Relaxed structures from a DFT study of Pd on Al's site in In3AlAs4 (P-43m)

They can include metastable forms and reference structures, such as a clean host or a free molecule. Learned potentials proposed many of the starting structures, and made any amorphous part.

A periodic cell (Al5As24In18Pd, net moment 3 μB), relaxed in HSE06:
48
Lattice="-5.9727 -5.9727 5.9727 -5.9727 5.9727 5.9727 -5.9727 0 -11.9455" pbc="T T T"
As -7.402 1.434 -7.415
In -8.957 -2.98 -5.973
Al -5.971 0.007 -5.98
In -8.963 2.987 -5.98
As -10.52 -4.542 -4.548
As -7.4 -1.422 -4.544
As -10.513 1.435 -4.541
As -4.541 1.438 -4.547
In -11.943 -2.98 -2.99
In -5.975 -2.98 -2.986
In -8.958 0.003 -2.988
In -2.987 0.004 -2.988
In -11.944 2.986 -2.984
As -10.515 -1.421 -1.427
As -4.541 -1.428 -1.432
As -13.386 1.431 -1.43
As -7.401 1.436 -1.437
As -10.512 4.546 -1.434
In -8.96 -2.979 -0.003
Al -11.953 0.006 0.005
Al -5.969 0.008 -0.005
Pd -0.008 -0.001 0.006
In -8.96 2.985 -0.003
As -13.379 -1.432 1.43
As -7.405 -1.422 1.424
As -10.517 1.436 1.434
As -4.534 1.433 1.43
As -7.408 4.544 1.431
In -11.943 -2.98 2.983
In -5.973 -2.977 2.984
In -14.931 0.004 2.983
In -8.961 0.002 2.984
In -2.988 -0.008 2.986
In -5.974 2.989 2.984
As -7.396 -4.542 4.542
As -10.518 -1.422 4.542
As -4.546 -1.431 4.547
As -13.379 1.437 4.543
As -7.406 1.435 4.538
As -4.552 4.551 4.549
In -8.958 -2.983 5.968
Al -11.951 0.004 5.977
Al -5.975 0.005 5.973
In -8.96 2.983 5.973
As -7.403 -1.43 7.399
As -10.521 1.431 7.413
As -7.407 4.537 7.404
In -8.96 -0.007 8.957

A periodic cell (Al5As24In18Pd, charge +3), relaxed in DD-RSH-CAM:
48
Lattice="-5.9727 -5.9727 5.9727 -5.9727 5.9727 5.9727 -5.9727 0 -11.9455" pbc="T T T"
As -7.411 1.432 -7.402
In -8.937 -2.986 -6.018
Al -5.993 -0.013 -5.962
In -8.968 2.979 -5.928
As -10.548 -4.62 -4.593
As -10.519 1.409 -4.552
As -4.553 1.426 -4.555
As -7.419 -1.446 -4.541
In -11.988 -2.993 -2.994
In -3.04 -0.066 -3.022
In -8.945 -0.007 -2.98
In -11.877 2.982 -2.989
In -5.982 2.965 -2.991
As -10.505 -1.458 -1.459
As -13.38 1.428 -1.456
As -4.583 -1.428 -1.421
As -7.398 1.42 -1.427
As -10.525 4.559 -1.419
In -8.968 -3.007 -0.014
Al -11.936 -0.014 -0.04
Al -6.002 -0.008 0.019
Pd -0.025 -0.014 0.003
In -8.967 2.961 -0.011
As -7.432 -1.454 1.432
As -13.352 -1.431 1.402
As -1.426 -1.395 1.404
As -10.534 1.419 1.407
As -4.562 1.433 1.445
As -7.408 4.557 1.403
In -5.954 -2.983 2.966
In -14.891 -0.07 3
In -8.988 -0.006 2.959
In -3.023 0.035 3.015
In -11.95 2.967 2.97
In -6.054 2.988 2.979
As -4.562 -1.455 4.549
As -10.515 -1.448 4.519
As -13.381 1.426 4.53
As -7.42 1.41 4.536
As -7.382 -4.616 4.569
Al -11.942 -0.016 5.939
In -8.969 2.981 5.914
In -8.996 -2.989 6
Al -5.985 -0.003 5.966
As -7.41 -1.45 7.386
As -10.535 1.429 7.389
In -8.947 0.039 8.913
As -10.559 -1.367 10.555

A periodic cell (Al5As24In18Pd, charge +2, net moment 1 μB), relaxed in DD-RSH-CAM:
48
Lattice="-5.9727 -5.9727 5.9727 -5.9727 5.9727 5.9727 -5.9727 0 -11.9455" pbc="T T T"
As -7.409 1.437 -7.407
In -8.936 -2.999 -6.014
Al -5.985 0.002 -5.966
In -8.938 3.007 -5.952
As -10.53 -4.62 -4.604
As -7.422 -1.435 -4.55
As -10.512 1.456 -4.558
As -4.543 1.439 -4.545
In -14.862 0.021 -3.052
In -11.958 -3.02 -3.012
In -5.98 -2.984 -2.999
In -8.954 0.014 -2.991
In -3.03 -0.043 -3.003
In -11.903 3.038 -3.018
As -10.507 -1.448 -1.463
As -13.354 1.452 -1.473
As -4.582 -1.417 -1.419
As -16.438 -1.336 -1.429
As -7.396 1.428 -1.426
As -10.514 4.566 -1.421
In -8.961 -2.982 -0.004
Al -11.928 0.009 -0.035
Al -5.994 0.007 0.035
In -8.959 2.976 -0.004
As -13.338 -1.418 1.416
As -1.49 -1.336 1.439
As -10.519 1.429 1.425
As -7.405 4.566 1.421
As -7.412 -1.454 1.461
As -4.571 1.455 1.47
In -11.937 -2.985 2.995
In -5.959 -3.021 3.007
In -14.888 -0.047 2.999
In -8.963 0.012 2.986
In -3.058 0.029 3.049
In -6.014 3.038 3.012
As -10.5 -1.43 4.547
As -13.379 1.44 4.539
As -7.394 -4.617 4.608
As -4.576 -1.455 4.572
As -7.407 1.456 4.556
In -8.977 3.01 5.947
In -8.986 -2.998 6.006
Al -11.937 0.004 5.962
Al -5.975 0.018 5.973
Pd -5.977 5.911 5.975
As -7.374 -1.455 7.373
As -10.51 1.435 7.408

A periodic cell (Al5As24In18Pd, charge +1), relaxed in DD-RSH-CAM:
48
Lattice="-5.9727 -5.9727 5.9727 -5.9727 5.9727 5.9727 -5.9727 0 -11.9455" pbc="T T T"
As -7.414 1.438 -7.398
In -8.953 -3.033 -6.015
Al -5.984 0.006 -5.964
In -8.935 3.044 -5.981
As -10.56 -4.673 -4.667
As -7.436 -1.44 -4.567
As -10.515 1.496 -4.564
As -4.533 1.435 -4.533
In -14.79 0.02 -3.115
In -11.95 -3.069 -3.048
In -5.988 -2.979 -3.004
In -8.972 0.019 -3.008
In -3.009 -0.039 -2.976
In -11.939 3.093 -3.045
As -10.521 -1.463 -1.483
As -16.332 -1.27 -1.502
As -13.332 1.465 -1.493
As -4.592 -1.417 -1.421
As -7.401 1.422 -1.429
As -10.514 4.566 -1.421
In -8.961 -2.973 -0.002
Al -11.927 0.013 -0.044
Al -5.996 0.008 0.043
In -8.959 2.979 -0.003
As -13.328 -1.414 1.418
As -10.515 1.422 1.428
As -7.405 4.568 1.421
As -7.4 -1.467 1.483
As -1.589 -1.261 1.506
As -4.593 1.467 1.485
In -5.965 -3.068 3.044
In -11.93 -2.978 3
In -14.911 -0.043 2.974
In -8.948 0.018 3.006
In -5.98 3.09 3.038
In -3.131 0.034 3.114
As -13.39 1.437 4.529
As -4.614 -1.466 4.612
As -10.489 -1.435 4.565
As -7.405 1.496 4.561
As -7.364 -4.669 4.667
In -8.969 -3.03 6.005
Al -11.939 0.012 5.964
Al -5.975 0.051 5.973
In -8.978 3.048 5.979
Pd -5.975 5.731 5.97
As -7.332 -1.469 7.33
As -10.5 1.436 7.401

A periodic cell (Al5As24In18Pd, net moment 1 μB), relaxed in DD-RSH-CAM:
48
Lattice="-5.9727 -5.9727 5.9727 -5.9727 5.9727 5.9727 -5.9727 0 -11.9455" pbc="T T T"
As -7.437 1.454 -7.386
In -8.991 -3.076 -5.974
Al -6.004 0.007 -5.975
In -8.964 3.083 -5.991
As -10.557 -4.705 -4.591
As -7.447 -1.448 -4.574
As -4.562 1.444 -4.559
As -10.526 1.508 -4.563
In -14.784 0.013 -3.126
In -11.928 -3.074 -3.031
In -5.989 -2.973 -3.003
In -8.982 0.022 -3.022
In -3.017 -0.002 -3.014
In -11.957 3.09 -3.013
As -10.525 -1.447 -1.473
As -16.356 -1.271 -1.547
As -13.34 1.452 -1.472
As -4.576 -1.406 -1.442
As -7.407 1.421 -1.441
As -10.51 4.566 -1.408
In -8.962 -2.964 -0.002
Al -11.931 0.009 -0.022
Al -5.992 0.004 0.022
In -8.959 2.976 -0.002
As -13.345 -1.405 1.44
As -10.51 1.422 1.439
As -7.409 4.568 1.407
As -7.397 -1.451 1.474
As -1.565 -1.263 1.548
As -4.584 1.452 1.464
In -5.987 -3.074 3.028
In -11.93 -2.972 3
In -14.904 -0.003 3.012
In -8.938 0.022 3.019
In -5.962 3.088 3.006
In -3.137 0.026 3.123
As -7.366 -4.704 4.591
As -4.62 -1.486 4.618
As -10.476 -1.443 4.573
As -13.361 1.446 4.556
As -7.393 1.508 4.56
In -8.93 -3.075 5.965
Al -11.918 0.012 5.975
Al -5.975 0.045 5.973
In -8.951 3.086 5.988
Pd -5.974 5.713 5.972
As -7.326 -1.49 7.324
As -10.478 1.453 7.389

A periodic cell (Al5As24In18Pd, charge -1, net moment 2 μB), relaxed in DD-RSH-CAM:
48
Lattice="-5.9727 -5.9727 5.9727 -5.9727 5.9727 5.9727 -5.9727 0 -11.9455" pbc="T T T"
As -7.394 1.418 -7.415
In -8.974 -3.018 -5.96
Al -5.965 0.005 -5.984
In -8.944 3.011 -6.025
As -10.556 -4.597 -4.604
As -7.41 -1.419 -4.56
As -10.522 1.484 -4.555
As -4.538 1.437 -4.544
In -14.855 -0.023 -3.054
In -11.92 -3.024 -3.022
In -5.983 -2.97 -2.989
In -8.977 0.021 -3.009
In -2.971 0.027 -2.965
In -11.992 3.034 -3.003
As -16.387 -1.376 -1.5
As -10.526 -1.422 -1.443
As -4.547 -1.423 -1.433
As -13.367 1.431 -1.438
As -7.402 1.431 -1.439
As -10.509 4.548 -1.437
In -8.961 -2.964 -0.002
Al -11.95 0.008 0.001
Al -5.973 0.005 -0.001
In -8.959 2.989 -0.002
As -13.373 -1.423 1.431
As -7.395 -1.426 1.444
As -10.517 1.432 1.437
As -4.554 1.43 1.432
As -7.41 4.548 1.437
As -1.53 -1.369 1.498
In -11.937 -2.969 2.986
In -5.997 -3.025 3.021
In -14.949 0.026 2.962
In -8.944 0.021 3.007
In -5.925 3.032 2.998
In -3.065 -0.019 3.051
As -13.383 1.437 4.542
As -7.368 -4.595 4.605
As -10.514 -1.414 4.559
As -4.593 -1.449 4.593
As -7.397 1.484 4.552
In -8.95 -3.014 5.953
Al -11.958 0.009 5.985
Al -5.975 0.032 5.973
In -8.972 3.014 6.021
Pd -5.973 5.811 5.969
As -7.355 -1.452 7.351
As -10.523 1.42 7.414

A periodic cell (Al5As24In18Pd, charge -2, net moment 1 μB), relaxed in DD-RSH-CAM:
48
Lattice="-5.9727 -5.9727 5.9727 -5.9727 5.9727 5.9727 -5.9727 0 -11.9455" pbc="T T T"
As -7.41 -1.325 -10.487
As -7.427 1.428 -7.419
As -10.558 -1.478 -7.347
Pd -11.937 -5.936 -5.968
Al -11.939 0.014 -5.964
Al -5.989 0.015 -6.009
In -8.972 3.047 -6.04
In -8.982 -3.048 -5.91
As -13.318 -1.48 -4.585
As -7.401 -1.412 -4.557
As -10.524 1.49 -4.552
As -4.582 1.464 -4.593
As -10.472 -4.624 -4.481
In -11.883 -3.036 -2.996
In -5.972 -2.953 -2.971
In -14.861 -0.073 -3.017
In -8.977 0.027 -3.015
In -3.022 0.049 -3.044
In -12.012 3.04 -2.998
As -10.527 -1.392 -1.423
As -4.523 -1.41 -1.432
As -16.462 -1.331 -1.446
As -13.366 1.426 -1.423
As -7.398 1.439 -1.444
As -10.506 4.543 -1.424
In -8.955 -2.933 0.008
Al -11.95 0.023 0.028
Al -5.957 0.019 -0.009
In -8.951 2.99 0.007
As -13.381 -1.411 1.447
As -7.379 -1.396 1.442
As -4.536 1.423 1.433
As -7.396 4.542 1.441
As -10.505 1.441 1.461
In -11.933 -2.952 2.988
In -6.017 -3.04 3.012
In -3.041 -0.071 3.029
In -8.927 0.028 3.029
In -5.886 3.037 3.008
In -14.881 0.049 3.058
As -7.435 -4.624 4.5
As -10.506 -1.407 4.573
As -13.325 1.466 4.611
As -7.377 1.489 4.566
In -8.925 -3.043 5.919
Al -11.918 0.02 6.027
In -8.926 3.051 6.049
As -10.471 1.432 7.431

A periodic cell (Al5As24In18Pd, charge -3), relaxed in DD-RSH-CAM:
48
Lattice="-5.9727 -5.9727 5.9727 -5.9727 5.9727 5.9727 -5.9727 0 -11.9455" pbc="T T T"
As -7.379 1.399 -7.453
As -10.526 -1.435 -7.38
As -10.556 4.564 -7.351
In -8.962 2.975 -6.077
Pd -11.924 -5.94 -5.966
Al -11.939 -0.001 -5.964
Al -5.946 0.021 -6.011
In -8.978 -2.98 -5.888
As -10.53 -4.55 -4.552
As -13.351 -1.438 -4.552
As -4.542 1.457 -4.566
As -13.314 4.569 -4.586
As -7.361 -1.379 -4.536
As -10.52 1.464 -4.542
In -11.869 -2.987 -2.999
In -8.97 0.03 -2.998
In -2.949 0.084 -2.97
In -12.054 2.978 -2.984
In -5.962 -2.944 -2.948
In -14.945 -0.107 -2.94
As -10.513 4.529 -1.454
As -10.529 -1.365 -1.393
As -4.488 -1.423 -1.415
As -13.413 1.408 -1.38
As -7.391 1.454 -1.44
In -8.953 -2.927 0.009
Al -5.933 0.025 -0.029
In -8.954 3.01 0.006
Al -11.975 0.025 0.05
As -13.418 -1.426 1.433
As -7.38 -1.365 1.414
As -4.489 1.41 1.393
As -10.519 1.458 1.457
As -7.393 4.526 1.469
In -2.961 -0.111 2.947
In -6.034 -2.988 3.013
In -11.947 -2.947 2.967
In -8.942 0.031 3.013
In -14.954 0.085 2.984
In -5.852 2.974 2.997
As -7.362 -4.561 4.568
As -10.543 -1.383 4.554
As -13.362 1.457 4.587
As -7.385 1.46 4.555
In -8.919 -2.986 5.893
Al -11.957 0.021 6.031
In -8.935 2.98 6.085
As -10.521 1.405 7.462

A periodic cell (Al5As24In18Pd, charge -1), relaxed in DD-RSH-CAM:
48
Lattice="-5.9727 -5.9727 5.9727 -5.9727 5.9727 5.9727 -5.9727 0 -11.9455" pbc="T T T"
As -7.478 -1.23 -10.437
As -7.479 1.453 -7.398
Al -6.037 0.005 -6.009
In -8.991 3.112 -6.01
In -9.003 -3.118 -5.941
As -7.452 -1.451 -4.58
As -10.537 1.51 -4.571
As -4.613 1.46 -4.615
As -10.466 -4.744 -4.482
In -14.789 -0.033 -3.097
In -3.079 0.011 -3.099
In -11.903 -3.106 -3.023
In -5.989 -2.966 -2.998
In -8.993 0.022 -3.035
In -11.979 3.1 -3.022
As -10.535 -1.435 -1.472
As -4.566 -1.402 -1.452
As -13.334 1.444 -1.47
As -7.411 1.417 -1.453
As -10.509 4.554 -1.402
In -8.964 -2.946 -0.002
Al -11.934 0.01 -0.009
Al -5.989 0.005 0.01
In -8.959 2.965 -0.002
As -7.409 4.554 1.401
As -13.354 -1.403 1.45
As -7.389 -1.44 1.471
As -10.507 1.418 1.453
As -4.587 1.444 1.462
In -6.014 -3.106 3.02
In -11.93 -2.966 2.996
In -8.927 0.022 3.034
In -5.936 3.099 3.015
In -14.84 0.011 3.097
In -3.132 -0.024 3.094
As -7.456 -4.743 4.481
As -4.621 -1.523 4.617
As -10.473 -1.446 4.58
As -13.31 1.464 4.614
As -7.381 1.511 4.567
In -8.919 -3.114 5.931
Al -11.886 0.011 6.009
Al -5.975 0.019 5.972
In -8.924 3.114 6.005
Pd -5.975 5.919 5.973
As -7.324 -1.525 7.325
As -10.437 1.455 7.398
As -10.443 -1.235 10.438

A periodic cell (Al5As24In18Pd, charge +1, net moment 2 μB), relaxed in DD-RSH-CAM:
48
Lattice="-5.9727 -5.9727 5.9727 -5.9727 5.9727 5.9727 -5.9727 0 -11.9455" pbc="T T T"
As -7.438 1.448 -7.397
In -8.96 -3.034 -5.988
Al -6.006 0.002 -5.978
In -8.969 3.045 -5.961
As -7.43 -1.445 -4.555
As -4.571 1.447 -4.572
As -10.52 1.462 -4.559
As -10.499 -4.643 -4.526
In -11.945 -3.031 -2.998
In -5.977 -2.983 -2.998
In -14.862 0.007 -3.045
In -8.964 0.014 -3.005
In -3.049 -0.022 -3.047
In -11.914 3.041 -3.002
As -10.511 -1.439 -1.46
As -13.351 1.443 -1.462
As -4.57 -1.412 -1.435
As -7.403 1.424 -1.437
As -10.511 4.563 -1.408
In -8.961 -2.974 -0.004
Al -11.928 0.004 -0.017
Al -5.994 0.002 0.018
Pd -0.007 -0.004 0.005
In -8.959 2.97 -0.003
As -13.348 -1.413 1.432
As -10.512 1.425 1.436
As -7.408 4.563 1.407
As -7.409 -1.444 1.458
As -1.456 -1.329 1.453
As -4.571 1.444 1.458
In -11.94 -2.982 2.994
In -5.972 -3.032 2.992
In -14.868 -0.025 3.041
In -8.953 0.012 3.002
In -3.059 0.013 3.043
In -6.002 3.041 2.995
As -7.424 -4.642 4.528
As -4.578 -1.474 4.574
As -10.492 -1.441 4.553
As -13.35 1.449 4.566
As -7.397 1.462 4.556
In -8.96 -3.033 5.98
Al -11.916 0.005 5.975
Al -5.975 0.01 5.974
In -8.948 3.045 5.954
As -7.372 -1.473 7.371
As -10.48 1.446 7.398
As -10.502 -1.326 10.502

A periodic cell (Al5As24In18Pd, net moment 3 μB), relaxed in DD-RSH-CAM:
48
Lattice="-5.9727 -5.9727 5.9727 -5.9727 5.9727 5.9727 -5.9727 0 -11.9455" pbc="T T T"
As -7.399 1.43 -7.414
In -8.96 -2.982 -5.971
Al -5.972 0.006 -5.977
In -8.963 2.987 -5.983
As -10.525 -4.551 -4.553
As -7.401 -1.422 -4.543
As -10.514 1.434 -4.545
As -4.541 1.439 -4.549
In -11.941 -2.982 -2.992
In -5.973 -2.978 -2.984
In -8.956 0.008 -2.988
In -2.987 0.005 -2.989
In -11.945 2.986 -2.987
As -10.515 -1.418 -1.429
As -4.541 -1.425 -1.428
As -13.385 1.431 -1.428
As -7.397 1.437 -1.432
As -10.516 4.549 -1.431
In -8.959 -2.976 -0.003
Al -11.952 0.005 0.002
Al -5.969 0.007 -0.002
Pd -0.007 0 0.005
In -8.962 2.985 -0.002
As -13.377 -1.428 1.427
As -7.404 -1.42 1.426
As -10.522 1.435 1.431
As -4.535 1.432 1.428
As -7.405 4.545 1.428
In -11.945 -2.979 2.982
In -5.975 -2.98 2.986
In -14.932 0.003 2.983
In -8.962 0.006 2.984
In -2.987 -0.011 2.984
In -5.972 2.989 2.986
As -7.391 -4.55 4.547
As -10.519 -1.421 4.54
As -4.548 -1.43 4.548
As -13.378 1.437 4.544
As -7.404 1.434 4.541
As -4.558 4.557 4.556
In -8.958 -2.985 5.964
Al -11.95 0.003 5.975
Al -5.975 0.003 5.974
In -8.959 2.983 5.976
As -7.402 -1.43 7.398
As -10.522 1.428 7.412
As -7.399 4.544 7.396
In -8.961 -0.009 8.959
